Q: What does DFT-r2SCAN give for S-for-Mo substitution at the (211) twin boundary in C11b MoSi2 (one segregated atom for every 0.85 nm² of boundary) (remark: not checked against measurements; the solute relaxes over 1 Å off that site)?
A: The impurity segregation energy at the most favourable site with respect to a substitutional lattice site in bulk MoSi2 (negative = exothermic) is -2.40 eV.

Q: What does DFT-PBEsol give for B substituting for Si at the coincidence interface of tetragonal MoSi2(110) with Si-terminated 3C-SiC(111) (1 solute per 0.71 nm², 4:9 surface unit cell match, twist angle 0.1°, SiC strain -2% and -2.3%) (remark: not checked against measurements; an idealized interface, with no sites tried inside the SiC; the solute relaxes over 1 Å off that site)?
A: The impurity segregation energy at the most favourable site with respect to a substitutional lattice site in bulk MoSi2 (negative = exothermic) is -0.02 eV.

Q: What does DFT-r2SCAN give for Cl substituting for Mo at the coincidence interface of tetragonal MoSi2(110) with N-terminated TiN(111) (solute on an Mo site, 0.4 Å from the interface, 0.71 nm²/solute, 4:9 matched surface cells, rotated 0.1°, TiN strained by 0.9%/0.6%) (remark: not checked against measurements; an idealized interface, with no sites tried inside the TiN; the solute relaxes over 1 Å off that site)?
A: The energy change on moving the solute from a substitutional site in bulk MoSi2 to the segregation site is -5.00 eV.